Calculated properties

DFT-r2SCAN predicts that the fcc Cu Σ5(310)[001] symmetric tilt grain boundary with substitutional Ta (one Ta atom per 0.20 nm² of GB area, tension normal to the GB at 0 K, lateral lattice parameters fixed, 40-site bicrystal, minimum width 3.6 Å, GB spacing 12 Å, strain relative to the length of the clean bicrystal) has a length of the Cu–Cu bond that lengthens most under the load, at the highest stress of 3.35 Å, a radius of the largest void at peak stress, measured to the nearest nucleus of 2.2 Å and a largest lateral slip between neighbouring atoms at the highest stress of 0.1 Å.